With DFT-HSE06, we obtain for AsLa₂Ni₂P in P-6m2 a calculated E_gap of 0.00 eV.

With DFT-r2SCAN, we obtain for InTi₂Zn₂ in Cmmm a partial DOS of Ti 3d states at EF per eV and Ti atom of 0.83, a partial DOS of Zn 3d states at EF per eV and Zn atom of 0.012, a partial DOS of In 5s states at EF per eV and In atom of 0.007 and a partial DOS of In 5p states at EF per eV and In atom of 0.10.

With DFT-r2SCAN, we obtain for AlO₄ScZn in Imma a ΔEf of -2.99 eV atom⁻¹.

With DFT-r2SCAN, we obtain for AlFe₆Si in P4/mmm a mean Fe Bader volume of 12.2 Å³, a mean Al Bader volume of 7.4 Å³ and a mean Si Bader volume of 13.6 Å³.

With r2SCAN+U, we obtain for CeEuNbO₆Sr in P-1 a μ0M of 0.63 T.

Calculations on C₂H₅KN₃O₃PS₂ in P-1 with r2SCAN+rVV10 shifted to the HSE06 gap yield a n∞ of 1.76, an electronic dielectric constant of 3.11, a 589 nm refractive index of 1.80, a Δn (long-wavelength limit) of 0.111, a 589 nm birefringence of 0.115 and a V-number of 32.

With DFT-r2SCAN, we obtain for B₂InZr₂ in Cmmm a partial DOS of Zr 4d states at EF per eV and Zr atom of 0.58, a partial DOS of In 5s states at EF per eV and In atom of 0.051, a partial DOS of In 5p states at EF per eV and In atom of 0.20 and a partial DOS of B 2p states at EF per eV and B atom of 0.095.

Calculations on Ag₂BaNi₃ in P6/mmm with DFT-r2SCAN yield a reflectance at 450 nm of 50 %, a reflectance at 550 nm of 53 %, a reflectance at 633 nm of 55 % and a reflectance at 650 nm of 55 %.

With r2SCAN+rVV10, we obtain for Cl₆Cs₂HoRb in P2₁/c a volume per atom of 35.1 Å³ per atom.

With r2SCAN+rVV10, we obtain for Ba₆F₃N₂P in C2/m a conduction-band density-of-states effective mass of 1.5 m0, an effective density of states for electrons at T = 300 K of 4.6e+19 cm^-3, an energy separation to the next conduction band of 0.36 eV, an effective mass (holes) of 6.3 m0, a density-of-states mass md* for holes of 7.8 m0 and a 300 K effective density of valence-band states NV of 5.4e+20 cm^-3.

Calculations on Ca3GaSi3 in Imm2 with DFT-r2SCAN yield an unscreened Drude plasma frequency ħω_p of 2.93 eV, a lowest unscreened intraband plasma energy over electric-field directions of 1.65 eV, a lowest-energy plasmon of 13.30 eV, a solar absorptivity of the opaque material of 58 %, a T_lum (film thickness 10 nm) of 40 % and a hyperbolic bandwidth of 0.30 eV.

Calculations on GaNa₄Np₃S₈ in R-3m with DFT-r2SCAN yield a shortest Ga–S distance of 2.63 angstrom, a shortest Np–S distance of 2.78 angstrom and a shortest Na–S distance of 2.90 angstrom.

Calculations on Ba₂GaSb₂ in C2/m with r2SCAN+rVV10 yield a L* value of 68, a CIELAB a* of -2, a CIELAB b* of 1 and a CIELAB chroma C* of 2.

Calculations on Ba4AsPCl2 in P2/m with r2SCAN+rVV10 yield a ΔEf of -2.01 eV atom⁻¹.

With DFT-HSE06, we obtain for Cs₃H₉Mn₂ in P6₃/mmc a calculated E_gap of 2.34 eV.

With DFT-r2SCAN, we obtain for Al₄Ca₃Si₂ in P-62m an unscreened Drude plasma frequency ħω_p of 3.93 eV, a lowest unscreened intraband plasma energy over electric-field directions of 3.49 eV, a lowest-energy plasmon of 14.06 eV, a solar absorptivity of the opaque material of 42 %, a T_lum (film thickness 10 nm) of 18 % and a hyperbolic bandwidth of 0.00 eV.